Simulation summary

According to LAK, BaFeSi4O10 (space group P4/ncc) has a formation energy of -2.91 eV per atom.